Q: What does DFT-PBEsol give for AuCuSb2 in P-3m1, No. 164?
A: The density of states within about 0.2 eV of the Fermi energy is 0.423 states/eV per atom and the Fermi-surface average of v_F is 8.122 10⁵ m/s.

Task: estimate the DFT-PBE result for CaF2-type cobalt disilicide (-1.5% equibiaxial strain in (110)).
Answer: density of states within about 0.2 eV of the Fermi energy 0.335 states/eV per atom and Fermi-surface average of v_F 7.495 10⁵ m/s

Task: estimate the DFT (r2SCAN) result for rocksalt titanium(IV) carbide in Fm-3m, No. 225.
Answer: density of states within about 0.2 eV of the Fermi energy 0.128 states/eV per atom

Q: What does rVV10 give for ReSSe in R3m, No. 160?
A: The density of states within about 0.2 eV of the Fermi energy is 0.926 states/eV per atom, the Fermi-surface average of v_F is 2.584 10⁵ m/s, the G_VRH is 17.80 GPa, the VRH-averaged elastic modulus E is 47.23 GPa, the elastic stiffness constant C11 is 96.26 GPa and the elastic stiffness constant C12 is 13.21 GPa.

Task: estimate the rSCAN result for LaHg in Pm-3m, No. 221 (with the lattice vectors of LaZn).
Answer: density of states within about 0.2 eV of the Fermi energy 1.238 states/eV per atom and Fermi-surface average of v_F 3.986 10⁵ m/s

Q: What does WC give for Nb in Im-3m?
A: The density of states within about 0.2 eV of the Fermi energy is 1.492 states/eV per atom and the Fermi-surface average of v_F is 5.689 10⁵ m/s.

Task: estimate the RPBE result for SnGe in R3m, No. 160 (+3% equibiaxial strain in (0001)).
Answer: density of states within about 0.2 eV of the Fermi energy 0.166 states/eV per atom

Q: What does DFT-PBEsol give for TaW4 in C2/m (-1.2% biaxial strain in the (001) plane)?
A: The density of states within about 0.2 eV of the Fermi energy is 0.379 states/eV per atom, the strain energy per atom is 7.749 meV/atom and the half-trace of the in-plane stress tensor (compression negative) is -6.421 GPa.

Task: estimate the DFT-PBE result for α-tungsten diphosphide (external pressure of 6 GPa).
Answer: density of states within about 0.2 eV of the Fermi energy 0.271 states/eV per atom

Task: estimate the DFT-PBEsol result for Pt in Fm-3m.
Answer: density of states within about 0.2 eV of the Fermi energy 1.783 states/eV per atom and Fermi-surface average of v_F 4.316 10⁵ m/s

Q: What does DFT (r2SCAN) give for a two-dimensional structure of TaSnSe4 (+3% uniaxial strain along the shortest lattice vector)?
A: The density of states within about 0.2 eV of the Fermi energy is 0.435 states/eV per atom.

Task: estimate the DFT (LDA) result for FeNiB2 in I-4m2, No. 119.
Answer: density of states within about 0.2 eV of the Fermi energy 0.663 states/eV per atom, spin polarization near the Fermi level -53.19 % and max. atomic spin moment m_s 0.946 Bohr magnetons

Q: What does DFT-PBE give for CoPdNi2Ge4 in Pm (+1.5% uniaxial strain along [100], other dimensions held)?
A: The density of states within about 0.2 eV of the Fermi energy is 0.323 states/eV per atom.

Q: What does DFT-PBE give for Ag2AuSn in Pm, No. 6?
A: The density of states within about 0.2 eV of the Fermi energy is 0.297 states/eV per atom.

Task: estimate the AM05 result for PtCuAl3 in P3m1, No. 156 (-1% equibiaxial strain in (0001)).
Answer: density of states within about 0.2 eV of the Fermi energy 0.206 states/eV per atom, strain energy per atom 2.707 meV/atom and half-trace of the in-plane stress tensor (compression negative) -2.888 GPa

Q: What does r2SCAN+rVV10 give for Co2Au3In3 in P3m1, No. 156?
A: The density of states within about 0.2 eV of the Fermi energy is 0.506 states/eV per atom, the spin polarization near the Fermi level is -23.19 % and the max. atomic spin moment m_s is 2.047 Bohr magnetons.

Task: estimate the DFT-PBE result for Ti2GaAl in Cmmm, No. 65 (-0.75% uniaxial deformation along [010]).
Answer: density of states within about 0.2 eV of the Fermi energy 0.858 states/eV per atom, Fermi-surface average of v_F 3.216 10⁵ m/s, strain energy per atom 0.429 meV/atom and uniaxial stress (tension positive) -0.865 GPa

Q: What does DFT-PBEsol give for Rh3Si2 in P-3m1, No. 164 ((10-10) biaxial strain, ε_∥ = +3%, ε_⊥ = 0)?
A: The density of states within about 0.2 eV of the Fermi energy is 0.271 states/eV per atom, the strain energy per atom is 33.74 meV/atom and the half-trace of the in-plane stress tensor (compression negative) is 12.32 GPa.

Q: What does DFT-PBEsol give for Pt4Ge3Si3 in P-6m2, No. 187 (uniaxial strain ∥ [11-20]: +3%, transverse dimensions constant)?
A: The density of states within about 0.2 eV of the Fermi energy is 0.365 states/eV per atom.

Q: What does DFT-PBEsol give for La2NiZnSb4 in P-4m2, No. 115 (external pressure of 4 GPa)?
A: The density of states within about 0.2 eV of the Fermi energy is 0.317 states/eV per atom.

Q: What does rSCAN give for SnHgSeTe in Pmm2, No. 25 (+1.5% uniaxial deformation along [010])?
A: The density of states within about 0.2 eV of the Fermi energy is 0.184 states/eV per atom, the Fermi-surface average of v_F is 7.035 10⁵ m/s, the strain energy per atom is 1.620 meV/atom and the uniaxial stress (tension positive) is 1.211 GPa.

Task: estimate the LDA (VWN) result for YZn3 in Fm-3m, No. 225 (external pressure of 3 GPa).
Answer: density of states within about 0.2 eV of the Fermi energy 0.279 states/eV per atom and Fermi-surface average of v_F 8.916 10⁵ m/s

Task: estimate the DFT-PBE result for TiTaMo6 in P4/mmm, No. 123.
Answer: density of states within about 0.2 eV of the Fermi energy 0.583 states/eV per atom

Q: What does DFT (r2SCAN) give for Sr2Tl2NP in Pmmm, No. 47 (external pressure of 0.5 GPa)?
A: The density of states within about 0.2 eV of the Fermi energy is 0.460 states/eV per atom.